Relaxed structures from a DFT study of interstitial Na at the threading edge (a-type) dislocation in AlN (P63mc)

They can include metastable forms and reference structures, such as a clean host or a free molecule. Learned potentials proposed many of the starting structures, and made any amorphous part.

The defect in the dipole's cell (Al340N340Na, charge -3), relaxed in r2SCAN:
681
Lattice="26.4386 0 -0.0002 1.6211 26.9622 -0.0001 0 0 9.9566" pbc="T T T"
Al 19.968 21.874 0.014
N 8.984 9.049 1.83
N 22.195 16.248 1.832
N 19.282 16.424 1.85
N 20.826 19.034 1.807
N 23.578 18.978 1.824
N 17.953 19.337 1.833
N 19.828 21.975 1.827
N 22.195 0.121 1.902
N 18.919 0.151 1.897
N 25.528 0.28 1.899
N 15.577 0.365 1.899
N 2.408 0.458 1.899
N 5.71 0.623 1.901
N 12.26 0.572 1.9
N 8.982 0.681 1.902
N 20.573 2.797 1.898
N 23.806 2.821 1.901
N 17.332 2.875 1.901
N 0.654 2.953 1.902
N 3.97 3.127 1.904
N 14.023 3.066 1.903
N 7.325 3.323 1.906
N 10.669 3.296 1.906
N 19.015 5.499 1.898
N 22.187 5.469 1.897
N 25.372 5.521 1.9
N 15.814 5.612 1.904
N 2.167 5.658 1.906
N 12.529 5.834 1.913
N 5.468 5.877 1.914
N 8.984 6.245 1.941
N 20.661 8.178 1.888
N 23.72 8.183 1.889
N 17.62 8.262 1.889
N 26.772 8.278 1.891
N 14.629 8.434 1.887
N 3.337 8.465 1.889
N 11.752 8.718 1.866
N 6.209 8.754 1.865
N 19.21 10.941 1.877
N 22.19 10.885 1.877
N 25.174 10.944 1.881
N 1.685 11.115 1.885
N 16.267 11.105 1.881
N 13.368 11.343 1.879
N 4.589 11.364 1.881
N 7.487 11.606 1.867
N 10.48 11.596 1.867
N 20.713 13.611 1.86
N 23.668 13.608 1.866
N 17.788 13.776 1.87
N 26.596 13.77 1.876
N 3.064 14.011 1.882
N 14.885 14.005 1.877
N 5.99 14.218 1.879
N 11.967 14.212 1.877
N 8.981 14.287 1.877
N 25.098 16.402 1.853
N 1.55 16.669 1.876
N 16.389 16.678 1.866
N 4.488 16.862 1.881
N 13.459 16.865 1.876
N 7.475 16.963 1.883
N 10.479 16.964 1.881
N 26.412 19.318 1.857
N 2.926 19.507 1.879
N 15.009 19.521 1.869
N 5.936 19.624 1.885
N 12.008 19.634 1.881
N 8.974 19.668 1.885
N 24.418 21.874 1.892
N 16.758 22.127 1.872
N 27.578 22.09 1.877
N 4.276 22.236 1.889
N 7.408 22.323 1.891
N 10.532 22.337 1.889
N 13.648 22.27 1.882
N 22.181 24.338 1.895
N 18.714 24.645 1.9
N 25.619 24.562 1.887
N 2.496 24.761 1.893
N 15.416 24.834 1.889
N 5.753 24.912 1.895
N 8.973 24.989 1.896
N 12.182 24.963 1.894
Al 22.145 18.019 2.438
Al 19.353 18.255 2.433
Al 18.323 21.117 2.418
Al 22.187 1.925 2.478
Al 18.944 1.953 2.475
Al 15.644 2.146 2.479
Al 25.472 2.062 2.48
Al 2.343 2.239 2.482
Al 5.674 2.418 2.482
Al 12.315 2.364 2.481
Al 8.993 2.487 2.481
Al 20.594 4.592 2.481
Al 23.786 4.616 2.483
Al 0.576 4.737 2.486
Al 17.395 4.67 2.482
Al 14.136 4.849 2.487
Al 3.854 4.906 2.489
Al 7.225 5.109 2.506
Al 10.79 5.076 2.511
Al 19.113 7.296 2.485
Al 22.19 7.266 2.484
Al 25.274 7.318 2.487
Al 1.904 7.446 2.492
Al 16.061 7.406 2.488
Al 4.903 7.635 2.495
Al 13.064 7.598 2.493
Al 7.72 7.934 2.503
Al 10.229 7.908 2.499
Al 20.685 9.976 2.481
Al 23.696 9.981 2.483
Al 17.693 10.063 2.482
Al 26.696 10.077 2.487
Al 14.743 10.236 2.484
Al 3.216 10.262 2.488
Al 6.116 10.525 2.486
Al 11.842 10.496 2.483
Al 8.981 10.745 2.484
Al 19.214 12.739 2.473
Al 22.189 12.679 2.473
Al 25.167 12.738 2.479
Al 1.671 12.915 2.483
Al 16.28 12.909 2.477
Al 13.371 13.137 2.481
Al 4.582 13.153 2.486
Al 10.46 13.348 2.487
Al 7.499 13.356 2.489
Al 20.703 15.402 2.455
Al 23.67 15.395 2.469
Al 17.786 15.582 2.466
Al 26.598 15.567 2.475
Al 3.063 15.808 2.482
Al 14.883 15.807 2.475
Al 6 15.994 2.487
Al 11.951 15.99 2.483
Al 8.978 16.058 2.487
Al 25.061 18.181 2.466
Al 1.488 18.47 2.475
Al 16.456 18.486 2.463
Al 4.451 18.649 2.483
Al 7.463 18.745 2.484
Al 10.487 18.747 2.482
Al 13.492 18.655 2.476
Al 23.206 20.611 2.538
Al 26.089 21.082 2.474
Al 2.739 21.286 2.473
Al 15.185 21.307 2.461
Al 5.858 21.407 2.479
Al 12.08 21.42 2.473
Al 8.973 21.453 2.479
Al 20.341 23.58 2.462
Al 23.989 23.616 2.465
Al 27.325 23.849 2.469
Al 17.029 23.889 2.454
Al 4.154 24.013 2.474
Al 7.377 24.109 2.477
Al 10.573 24.123 2.475
Al 13.776 24.052 2.467
Al 22.169 26.171 2.466
Al 25.517 26.338 2.47
Al 18.827 26.398 2.475
Al 2.404 26.534 2.477
Al 15.505 26.614 2.471
Al 5.707 26.697 2.478
Al 8.976 26.782 2.477
Al 12.224 26.755 2.475
N 8.98 10.714 4.34
N 20.689 15.356 4.335
N 23.673 15.368 4.348
N 22.135 18.001 4.298
N 19.276 18.172 4.308
N 25.075 18.154 4.328
N 23.181 20.695 4.314
N 18.172 21.115 4.316
N 18.937 1.984 4.39
N 22.191 1.958 4.39
N 25.48 2.101 4.388
N 15.64 2.173 4.391
N 2.348 2.273 4.391
N 5.679 2.448 4.396
N 12.305 2.398 4.395
N 8.991 2.513 4.396
N 20.595 4.607 4.386
N 23.788 4.634 4.387
N 17.395 4.686 4.388
N 0.577 4.76 4.388
N 3.852 4.931 4.394
N 14.137 4.87 4.394
N 7.237 5.14 4.402
N 10.764 5.115 4.401
N 19.117 7.291 4.378
N 22.191 7.264 4.378
N 25.272 7.316 4.379
N 1.892 7.439 4.378
N 16.072 7.395 4.377
N 4.872 7.61 4.372
N 13.092 7.572 4.372
N 7.69 7.842 4.353
N 10.261 7.823 4.352
N 17.685 10.04 4.371
N 20.683 9.958 4.37
N 23.7 9.964 4.371
N 26.703 10.059 4.374
N 3.223 10.239 4.375
N 14.733 10.211 4.373
N 6.121 10.494 4.364
N 11.835 10.465 4.364
N 22.189 12.65 4.358
N 19.199 12.705 4.359
N 25.179 12.714 4.365
N 1.69 12.887 4.371
N 16.257 12.876 4.366
N 4.6 13.126 4.371
N 13.351 13.108 4.369
N 7.507 13.333 4.362
N 10.449 13.324 4.361
N 17.754 15.536 4.35
N 26.619 15.535 4.359
N 3.085 15.78 4.37
N 14.858 15.777 4.365
N 6.014 15.974 4.37
N 8.976 16.041 4.369
N 11.936 15.969 4.367
N 1.51 18.442 4.362
N 16.415 18.456 4.357
N 4.466 18.635 4.372
N 13.47 18.639 4.367
N 7.466 18.735 4.375
N 10.479 18.736 4.373
N 26.127 21.082 4.354
N 2.76 21.288 4.374
N 15.139 21.309 4.363
N 5.866 21.411 4.38
N 12.065 21.421 4.374
N 8.971 21.456 4.379
N 20.381 23.611 4.389
N 23.984 23.689 4.374
N 17.005 23.931 4.372
N 27.334 23.884 4.385
N 4.162 24.037 4.385
N 7.38 24.126 4.385
N 10.569 24.139 4.383
N 13.763 24.074 4.379
N 22.167 26.22 4.391
N 18.828 26.419 4.39
N 25.527 26.393 4.382
N 2.413 26.575 4.387
N 5.714 26.727 4.39
N 15.493 26.652 4.385
N 8.977 26.806 4.389
N 12.217 26.782 4.388
Al 20.799 19.206 4.838
Al 12.545 5.837 4.949
Al 5.451 5.884 4.948
Al 8.983 6.299 4.87
Al 19.292 16.435 4.927
Al 17.996 19.336 4.921
Al 19.962 21.686 4.856
Al 16.769 22.13 4.923
Al 22.172 24.333 4.946
Al 18.765 24.577 4.945
Al 22.194 0.128 4.956
Al 18.917 0.152 4.959
Al 25.519 0.3 4.966
Al 15.594 0.361 4.962
Al 2.4 0.48 4.969
Al 5.708 0.64 4.968
Al 12.267 0.586 4.963
Al 8.985 0.694 4.965
Al 20.572 2.802 4.964
Al 23.805 2.833 4.965
Al 17.334 2.884 4.964
Al 0.648 2.974 4.968
Al 3.964 3.149 4.967
Al 14.032 3.078 4.964
Al 7.324 3.344 4.961
Al 10.672 3.318 4.96
Al 19.021 5.503 4.966
Al 22.186 5.475 4.968
Al 25.366 5.532 4.967
Al 15.827 5.617 4.963
Al 2.152 5.67 4.965
Al 20.662 8.178 4.97
Al 23.718 8.185 4.971
Al 17.626 8.256 4.97
Al 26.766 8.278 4.973
Al 14.638 8.42 4.972
Al 3.327 8.455 4.975
Al 6.212 8.72 4.967
Al 11.751 8.684 4.965
Al 8.983 8.991 4.953
Al 19.208 10.936 4.968
Al 22.19 10.886 4.968
Al 25.174 10.944 4.971
Al 1.688 11.106 4.974
Al 16.263 11.092 4.969
Al 4.597 11.347 4.974
Al 13.36 11.324 4.97
Al 7.496 11.581 4.973
Al 10.47 11.57 4.971
Al 20.71 13.615 4.96
Al 23.663 13.62 4.964
Al 17.784 13.768 4.959
Al 26.599 13.768 4.969
Al 3.07 13.997 4.972
Al 14.879 13.991 4.965
Al 5.999 14.203 4.974
Al 11.958 14.196 4.971
Al 8.98 14.274 4.973
Al 22.17 16.3 4.951
Al 25.084 16.417 4.967
Al 1.543 16.658 4.966
Al 16.398 16.668 4.952
Al 4.487 16.851 4.973
Al 13.459 16.853 4.966
Al 7.475 16.955 4.974
Al 10.478 16.955 4.972
Al 23.522 19.024 4.972
Al 26.371 19.303 4.96
Al 2.905 19.497 4.971
Al 15.023 19.516 4.956
Al 5.928 19.619 4.974
Al 12.013 19.628 4.969
Al 8.973 19.664 4.973
Al 24.399 21.855 4.973
Al 27.555 22.084 4.972
Al 4.262 22.238 4.971
Al 7.403 22.327 4.971
Al 10.534 22.339 4.969
Al 13.654 22.272 4.96
Al 25.594 24.579 4.975
Al 2.479 24.777 4.969
Al 15.433 24.844 4.956
Al 5.745 24.926 4.969
Al 8.974 25 4.968
Al 12.189 24.974 4.964
N 20.783 18.927 6.746
N 11.753 8.717 6.844
N 6.21 8.754 6.843
N 8.984 9.049 6.809
N 7.488 11.606 6.846
N 10.48 11.596 6.845
N 20.71 13.602 6.84
N 23.667 13.605 6.842
N 17.784 13.765 6.846
N 22.18 16.239 6.818
N 19.271 16.388 6.811
N 25.113 16.386 6.839
N 16.392 16.679 6.845
N 23.593 18.919 6.771
N 26.43 19.319 6.84
N 17.961 19.352 6.83
N 15.004 19.53 6.847
N 19.735 21.954 6.791
N 24.636 22.024 6.779
N 16.689 22.161 6.825
N 18.917 0.146 6.88
N 22.195 0.127 6.877
N 25.538 0.302 6.879
N 15.577 0.359 6.875
N 2.41 0.463 6.878
N 5.71 0.625 6.88
N 12.257 0.575 6.877
N 8.98 0.683 6.88
N 20.57 2.797 6.876
N 23.806 2.823 6.879
N 17.331 2.873 6.879
N 0.657 2.96 6.88
N 3.971 3.129 6.882
N 14.023 3.064 6.881
N 7.325 3.324 6.885
N 10.668 3.297 6.884
N 19.014 5.498 6.876
N 22.186 5.469 6.875
N 25.373 5.522 6.879
N 15.814 5.611 6.882
N 2.168 5.661 6.884
N 12.529 5.833 6.891
N 5.469 5.877 6.892
N 8.984 6.245 6.919
N 20.66 8.177 6.866
N 23.72 8.183 6.868
N 17.619 8.26 6.867
N 26.773 8.278 6.87
N 14.629 8.433 6.866
N 3.338 8.465 6.867
N 19.209 10.937 6.856
N 22.19 10.883 6.855
N 25.174 10.943 6.859
N 1.687 11.113 6.862
N 16.265 11.101 6.859
N 13.368 11.343 6.857
N 4.59 11.364 6.859
N 26.601 13.764 6.853
N 3.066 14.009 6.86
N 14.886 14.006 6.855
N 5.992 14.217 6.857
N 11.968 14.213 6.855
N 8.982 14.287 6.856
N 1.557 16.665 6.854
N 4.492 16.861 6.859
N 13.459 16.867 6.854
N 7.477 16.963 6.861
N 10.479 16.964 6.859
N 2.937 19.504 6.856
N 5.94 19.624 6.863
N 12.006 19.636 6.859
N 8.975 19.669 6.864
N 27.624 22.093 6.858
N 4.288 22.237 6.866
N 7.41 22.324 6.868
N 10.527 22.338 6.866
N 13.627 22.278 6.858
N 22.168 24.325 6.88
N 18.709 24.624 6.859
N 25.655 24.635 6.882
N 2.504 24.77 6.872
N 15.405 24.845 6.865
N 5.754 24.914 6.874
N 8.972 24.991 6.874
N 12.177 24.968 6.871
Al 20.701 15.386 7.439
Al 23.674 15.393 7.439
Al 17.774 15.56 7.443
Al 22.217 18.01 7.419
Al 19.291 18.148 7.418
Al 25.055 18.195 7.435
Al 16.439 18.485 7.439
Al 26.09 21.104 7.419
Al 18.11 21.158 7.431
Al 15.138 21.316 7.444
Al 20.312 23.633 7.43
Al 24.063 23.615 7.436
Al 27.331 23.85 7.44
Al 17.002 23.914 7.434
Al 13.767 24.058 7.446
Al 22.174 26.167 7.442
Al 18.823 26.391 7.447
Al 22.183 1.929 7.454
Al 18.943 1.951 7.455
Al 15.645 2.143 7.457
Al 25.478 2.075 7.46
Al 2.344 2.242 7.461
Al 5.674 2.419 7.46
Al 12.314 2.366 7.459
Al 8.992 2.488 7.46
Al 20.593 4.592 7.46
Al 23.785 4.618 7.461
Al 0.578 4.742 7.465
Al 17.394 4.668 7.461
Al 14.136 4.848 7.465
Al 3.855 4.908 7.468
Al 7.225 5.11 7.484
Al 10.789 5.077 7.489
Al 19.113 7.295 7.463
Al 22.19 7.266 7.463
Al 25.274 7.319 7.465
Al 1.905 7.447 7.47
Al 16.06 7.405 7.467
Al 4.904 7.635 7.473
Al 13.064 7.597 7.471
Al 7.721 7.934 7.481
Al 10.23 7.908 7.478
Al 20.685 9.975 7.459
Al 23.697 9.98 7.461
Al 17.692 10.06 7.461
Al 26.696 10.077 7.465
Al 14.741 10.235 7.463
Al 3.217 10.261 7.466
Al 6.117 10.524 7.464
Al 11.842 10.496 7.461
Al 8.982 10.745 7.462
Al 19.212 12.731 7.452
Al 22.19 12.676 7.451
Al 25.168 12.738 7.456
Al 1.674 12.911 7.462
Al 16.276 12.903 7.456
Al 13.371 13.137 7.459
Al 4.584 13.152 7.464
Al 10.461 13.348 7.465
Al 7.5 13.355 7.467
Al 26.607 15.56 7.456
Al 3.068 15.807 7.46
Al 14.882 15.808 7.452
Al 6.003 15.992 7.466
Al 11.952 15.99 7.462
Al 8.979 16.057 7.465
Al 1.496 18.469 7.451
Al 4.457 18.647 7.461
Al 7.465 18.744 7.463
Al 10.486 18.746 7.461
Al 13.488 18.655 7.454
Al 20.619 20.546 7.461
Al 2.756 21.284 7.452
Al 5.864 21.407 7.456
Al 12.068 21.422 7.454
Al 8.972 21.454 7.457
Al 4.156 24.014 7.451
Al 7.377 24.109 7.455
Al 10.57 24.125 7.453
Al 25.528 26.377 7.46
Al 2.406 26.54 7.455
Al 15.499 26.621 7.451
Al 5.708 26.698 7.456
Al 8.975 26.783 7.456
Al 12.221 26.758 7.453
Na 23.071 20.857 7.687
N 21.097 20.713 9.148
N 7.69 7.842 9.331
N 10.261 7.823 9.331
N 17.686 10.042 9.35
N 20.683 9.959 9.348
N 23.7 9.964 9.35
N 6.122 10.493 9.343
N 11.836 10.466 9.343
N 8.98 10.714 9.318
N 19.203 12.71 9.338
N 22.19 12.651 9.337
N 25.182 12.709 9.343
N 1.694 12.883 9.35
N 16.259 12.877 9.345
N 4.602 13.125 9.35
N 13.352 13.108 9.347
N 7.509 13.332 9.34
N 10.45 13.325 9.34
N 20.7 15.372 9.319
N 23.686 15.356 9.32
N 17.762 15.541 9.329
N 26.631 15.527 9.341
N 3.091 15.778 9.349
N 14.86 15.777 9.341
N 6.017 15.973 9.349
N 8.978 16.041 9.347
N 11.938 15.969 9.345
N 22.234 18.015 9.286
N 25.109 18.146 9.315
N 19.308 18.176 9.291
N 1.53 18.44 9.341
N 16.422 18.452 9.324
N 13.476 18.639 9.344
N 18.203 21.116 9.316
N 26.164 21.087 9.334
N 15.155 21.31 9.344
N 20.354 23.702 9.341
N 18.939 1.984 9.367
N 22.192 1.958 9.368
N 25.477 2.096 9.369
N 15.638 2.178 9.368
N 2.348 2.273 9.37
N 5.679 2.448 9.375
N 12.305 2.398 9.373
N 8.991 2.513 9.374
N 20.595 4.607 9.365
N 23.788 4.634 9.365
N 17.395 4.687 9.367
N 0.576 4.758 9.368
N 3.852 4.93 9.373
N 14.136 4.872 9.372
N 7.237 5.14 9.38
N 10.763 5.115 9.38
N 19.117 7.292 9.356
N 22.191 7.264 9.357
N 25.272 7.316 9.358
N 1.892 7.438 9.357
N 16.072 7.396 9.356
N 4.873 7.609 9.351
N 13.093 7.573 9.35
N 26.704 10.058 9.352
N 3.224 10.238 9.353
N 14.734 10.211 9.351
N 4.474 18.633 9.351
N 7.471 18.735 9.353
N 10.482 18.736 9.351
N 2.777 21.287 9.358
N 5.872 21.411 9.359
N 12.07 21.421 9.355
N 8.975 21.456 9.358
N 23.97 23.581 9.367
N 17.006 23.929 9.352
N 27.34 23.884 9.359
N 4.164 24.037 9.363
N 7.381 24.126 9.364
N 10.57 24.139 9.362
N 13.764 24.073 9.358
N 22.18 26.22 9.366
N 18.818 26.435 9.362
N 25.517 26.377 9.374
N 2.412 26.575 9.366
N 5.714 26.728 9.368
N 15.492 26.652 9.365
N 8.977 26.806 9.368
N 12.217 26.782 9.366
Al 8.983 6.299 9.848
Al 22.193 0.13 9.94
Al 18.918 0.152 9.933
Al 25.516 0.292 9.946
Al 15.591 0.369 9.942
Al 2.4 0.48 9.947
Al 5.708 0.64 9.946
Al 12.267 0.586 9.943
Al 8.985 0.694 9.944
Al 20.573 2.802 9.943
Al 23.804 2.834 9.944
Al 17.334 2.884 9.942
Al 0.647 2.971 9.947
Al 3.964 3.149 9.946
Al 14.031 3.08 9.943
Al 7.324 3.344 9.939
Al 10.672 3.318 9.938
Al 19.021 5.503 9.945
Al 22.186 5.475 9.946
Al 25.366 5.532 9.946
Al 15.827 5.618 9.942
Al 2.152 5.669 9.944
Al 12.545 5.838 9.927
Al 5.451 5.884 9.927
Al 20.662 8.178 9.948
Al 23.717 8.185 9.949
Al 17.626 8.257 9.949
Al 6.212 8.72 9.945
Al 11.751 8.685 9.944
Al 8.983 8.991 9.931
Al 19.209 10.939 9.946
Al 22.19 10.886 9.947
Al 25.175 10.942 9.95
Al 16.263 11.093 9.948
Al 13.36 11.324 9.949
Al 10.47 11.57 9.95
Al 20.714 13.622 9.939
Al 23.668 13.615 9.943
Al 17.786 13.771 9.942
Al 26.602 13.763 9.948
Al 3.072 13.996 9.95
Al 14.879 13.99 9.944
Al 11.959 14.196 9.95
Al 22.202 16.301 9.925
Al 19.296 16.434 9.935
Al 25.093 16.411 9.931
Al 1.549 16.657 9.943
Al 16.399 16.666 9.934
Al 13.461 16.853 9.946
Al 23.606 19.127 9.906
Al 17.995 19.324 9.915
Al 26.397 19.304 9.923
Al 2.918 19.496 9.949
Al 15.031 19.513 9.941
Al 12.017 19.628 9.949
Al 24.401 21.681 9.949
Al 16.789 22.126 9.949
Al 27.577 22.09 9.937
Al 4.271 22.24 9.95
Al 10.538 22.339 9.949
Al 13.663 22.271 9.945
Al 22.166 24.338 9.919
Al 25.585 24.542 9.932
Al 2.48 24.778 9.943
Al 15.434 24.842 9.94
Al 5.747 24.926 9.947
Al 8.975 25 9.947
Al 12.19 24.973 9.944
Al 26.766 8.277 9.951
Al 14.639 8.421 9.951
Al 3.327 8.453 9.953
Al 1.689 11.104 9.952
Al 4.597 11.346 9.952
Al 7.496 11.58 9.951
Al 6 14.203 9.953
Al 8.981 14.274 9.951
Al 4.491 16.85 9.952
Al 7.477 16.954 9.953
Al 10.48 16.955 9.951
Al 20.861 19.07 9.951
Al 5.933 19.619 9.953
Al 8.976 19.664 9.952
Al 7.408 22.328 9.95
Al 18.753 24.611 9.951
